Simulation summary

a shorted capacitor of polar (Pca21) Hf0.5Zr0.5O2 (111) between Ru(0001) electrodes, 6 cation planes thick, ordered alloy, hcp Ru strained to fit the film, abrupt single-domain model, polarization counted from cubic fluorite, with Nb in place of the metal of the electrode's first plane at its top interface by LDA on r2SCAN+rVV10 geometries (remark: not checked against measurements; such voltages were far off in lab checks, mostly with the wrong sign) -> built-in voltage (top electron barrier minus bottom, at zero displacement field) -0.64 V
iridium in No. 225, Sb randomly substituted for Ir, concentration of 2.9 per 100 host sites by DFT-PBEsol -> density of states at the Fermi level 0.89 states/(eV atom)
cubic gallium monoarsenide, Pd interstitial migration, path: the lowest for long-range travel, charge 0 by DFT-PBEsol (remark: a rival form or path lies close; an unconfirmed saddle; the same calculation in r2SCAN missed its lab check) -> migration volume (positive if pressure raises the barrier) -4.6 Å³, slope of the migration barrier with tensile biaxial strain in the (001) plane (minimum over orientations) 21 meV/%, slope of the migration barrier with tensile biaxial strain in the (001) plane (maximum over orientations) 24 meV/%, slope of the migration barrier with tensile strain under uniaxial stress along [110] (minimum over orientations) 4 meV/%, slope of the migration barrier with tensile strain under uniaxial stress along [110] (maximum over orientations) 19 meV/%
amorphous oxide of In and Ga in the atomic ratio 1:1, Ga atom (bonded to 4 O; 2.70 Å from the defect) at an O vacancy holding two H (charge 0; as two H on metals; the missing O was bonded to 2 In and 1 Ga; nearest metals Ga at 1.7 Å, In at 2.2 Å, In at 2.2 Å, In at 3.6 Å and Ga at 3.7 Å) by LAK on r2SCAN geometries (remark: such values missed their lab check; a learned potential made the glass) -> quadrupole coupling C_Q of ⁷¹Ga -18.4 MHz
a Si vacancy with added 2 H near the interface of Si4O5N2 on Si(001), 3.4 Å into the Si from interface 1 by DFT-HSE06 (remark: one site in one model; a nearby site is lower; a lower state of another sort isn't counted; a broken-symmetry spin state; not checked against measurements) -> passivation reaction energy (negative if exothermic) exchanging atoms with H2 molecules (Fermi level at mid-gap of Si) -1.97 eV
MoSSe (S-Mo-Se upward) sliding atop MoSSe (Se-Mo-S upward) from AbA BcB to AbA CaC stacking, ε_biaxial = -2%, registry given bottom first, anions in caps by DFT (LDA) (remark: not checked against measurements) -> lattice constant (fixed at the lone layer's with this strain) 3.118 Å, change in the electrostatic potential step (vacuum above minus below) 186.4 mV, switchable 2D polarization (half the magnitude of the change in the vertical dipole per area) 0.825 pC/m, sliding barrier 19.72 meV per unit cell, sliding barrier per area 2.343 meV/Å², peak interlayer shear stress 668 MPa
θ-Al2O3 in C2/m, vacancy of Al next to interstitial H, charge +1, spin 3/2, on the Al site with 4 O at a mean 1.77 Å, about Cs symmetry, nucleus: Al with 6 O at 1.84 to 1.96 Å, part of the defect, 3.49 Å from the atom with the most spin by r2SCAN on HSE06 geometries (remark: the isotropic part lacks core polarization) -> isotropic ²⁷Al hyperfine coupling a -16.7 MHz, axial ²⁷Al hyperfine coupling b (A∥ = a + 2b) 0.28 MHz
H in-diffusion at the Si/Ti-terminated C54-TiSi2(131) surface, axes a < b < c, the most weakly bound atom of an adsorbed layer of 9.5 H atoms/nm² (7 per cell), with the others left on the surface, from its most stable site on the surface to that up to 2.15 Å deep, no tunneling by RPBE + harmonic transition-state theory on rescaled rev-vdW-DF2 geometries and vibrations (remark: not checked against measurements) -> log10 of the rate constant in s⁻¹ (200 °C) 3.3, log10 of the rate constant in s⁻¹ (300 °C) 5.0, log10 of the rate constant in s⁻¹ (400 °C) 6.3
β-trisilicon tetranitride, substitutional vanadium on the Si site, charge -2, spin 3/2, about Cs symmetry, nucleus: Si with 4 N at 1.63 to 1.76 Å, 2.95 Å from the atom with the most spin, mean of 2 alike by PBEsol on HSE06 geometries (remark: the isotropic part lacks core polarization) -> isotropic ²⁹Si hyperfine coupling a -11.9 MHz, axial ²⁹Si hyperfine coupling b (A∥ = a + 2b) 0.78 MHz
otherwise H-terminated 3C-SiC(001)-(2×1) surface, reaction NH3(g) → NH2* + H* (dissociative adsorption) at the two atoms of one dimer (bare Si and bare Si), surface cell area 1.52 nm² by transition-state theory on HSE06-D3(BJ)//r2SCAN+rVV10 (remark: r2SCAN+rVV10 missed its lab check on barriers) -> log10 of the rate constant of crossing the barrier in s⁻¹ (from the adsorbed state, 1100 °C) 10.0, log10 of the rate constant of crossing the barrier in s⁻¹ (from the adsorbed state, 1350 °C) 10.5, log10 of the rate constant of crossing the barrier in s⁻¹ (from the adsorbed state, 1600 °C) 10.8
homogeneous gas-phase protolytic reaction between MoO(NH2)2Cl2 and NH3 producing MoO(NH2)3Cl and HCl by transition-state theory with Eckart tunneling on ωB97M-V//ωB97X-D3(BJ) (remark: this method missed its lab check on rates; a lower saddle may exist) -> log10 of the reaction probability per collision (100 °C, high-pressure limit) -11.0, log10 of the reaction probability per collision (200 °C, high-pressure limit) -9.7, log10 of the reaction probability per collision (300 °C, high-pressure limit) -8.9, log10 of the reaction probability per collision (400 °C, high-pressure limit) -8.3
amorphous oxide of In and Zn in the atomic ratio 1:5, O atom (of a hydroxyl; neighbours Zn at 1.94 Å (which has 4 O), Zn at 2.03 Å (4 O), Zn at 2.26 Å (4 O); H at 0.983 Å; 0.98 Å from the defect) at interstitial H (charge +1; as a hydroxyl; nearest metals Zn at 2.2 Å, Zn at 2.4 Å, Zn at 2.4 Å, Zn at 2.7 Å and In at 2.7 Å) by r2SCAN with half a core hole (remark: such values missed their lab check; a learned potential made the glass; includes a lasting rearrangement of the glass) -> shift of the onset of the O K-edge absorption (relative to the same atom without the defect) 1.60 eV, shift of the centroid of the O K-edge absorption (relative to the same atom without the defect) 1.29 eV
elemental ruthenium in No. 194, ordered alloy with tin at a site fraction x = 1/16 on the ruthenium sublattice, cell formula Ru15Sn, SG P-6m2, charge 0, tensile axis [0001], other σ_ij = 0 by RPBE (remark: not checked against measurements; earlier instabilities weren't tested; the pure host has one before its peak) -> ideal tensile strength (first peak of the true stress) 27.9 GPa, engineering tensile strain at the peak stress 12.5 %, change in the ideal tensile strength from the pure host's -30.1 %
reaction MoCp(CO)2(NO)* → MoCp(CO)2* + NO* on Mo(321) precovered with 10.8 H per nm², 1.67 nm² surface supercell by rev-vdW-DF2 (remark: this method missed its lab check on clean surfaces' barriers; an adsorbed state may be short-lived; a lower path, on which other bonds change too, may exist) -> activation barrier from the adsorbed reactant 0.85 eV
zinc-blende Si0.5Ge0.5, Cu_Si defect, ordered alloy, total magnetic moment 0 μB for q = -1 and 1 μB for q = -2 by HISS (remark: the spin is unsure; such values missed their lab check) -> vertical emission energy if radiative (electron capture at charge -1) 0.43 eV, vertical photoionization energy (electron release from charge -2) 0.63 eV, vertical emission energy if radiative (hole capture at charge -2) 0.72 eV, vertical photoionization energy (hole release from charge -1) 0.92 eV
AlCl3* dissociating to AlCl2* + Cl* on Al/Ni-terminated NiAl(110) at 3.0 Me-amd/nm², 1.64 nm² cell, Me-amd: N,N'-dimethylacetamidinate by optB88-vdW//rev-vdW-DF2 (remark: the same calculation in rev-vdW-DF2 missed its lab check on clean surfaces' barriers; any barrier to entering the layer is left out) -> energy of the transition state relative to the gas-phase reactant -0.72 eV